Calculated properties

Calculations on cesium calcium vanadium oxide (Cs2CaV2O7) (P2_1/c, monoclinic) with r2SCAN yield a number of electrons in occupied 5p states per Cs atom of 5.9, an occupied Cs 5p band center relative to the valence band maximum of -6.21 eV, a number of electrons in occupied 3d states per V atom of 3.0, an occupied V 3d band center relative to the valence band maximum of -2.69 eV, a number of electrons in occupied 2p states per O atom of 4.9 and an occupied O 2p band center relative to the valence band maximum of -1.62 eV.
With r2SCAN+U, we obtain for calcium aluminum chromium oxide (Ca2AlCrO5) (Ima2, orthorhombic) a stiffness coefficient c44 of 90.0 GPa, a stiffness coefficient c55 of 72.0 GPa and a stiffness coefficient c66 of 86.5 GPa.
With r2SCAN+rVV10, we obtain for the 121Sb Mössbauer parameters of BaSbBr (P2_1/m, monoclinic) a Sb isomer shift δ (vs. InSb) of -1.04 mm/s, a quadrupolar coupling constant at the Sb nucleus of 21.58 mm/s, a principal EFG component Vzz at the Sb site of -49.2 ×10²¹ V/m² and a ηQ(Sb) of 0.18.
With r2SCAN, we obtain for the Ca-Ru-Pd-Sn compound Ca2RuPdSn4 (Amm2, orthorhombic) a bulk modulus B of 72 GPa.